{"formula": "Nb4CoRu5", "sg": "C2/m", "xc": "r2SCAN", "remark": "metallic, and in good metals electrons carry most of the heat", "bulk-to-shear modulus ratio": 2.60, "longitudinal sound velocity [km s⁻¹]": 6.00, "sound velocity vT (shear mode) [km s⁻¹]": 3.03, "average sound velocity [km s⁻¹]": 3.39, "Debye temperature TD [K]": 408, "glass limit of κ_lat [W m-1 K-1]": 1.1}